Calculated properties

Compound & Symmetry & Case & Theory & Total energy per atom referenced to zero strain [meV atom⁻¹] & Mean in-plane stress σ$_∥$ (positive = tensile) [GPa] \\
\hline
CsInBiH & P3m1 & -1% (0001) biaxial strain & BLYP & 1.032 & -0.432 \\
Y$_2$Fe$_2$In & Cmmm & +1.6% (010) biaxial strain & SevenNet-l3i5 (machine-learned potential) & 2.902 & 1.343 \\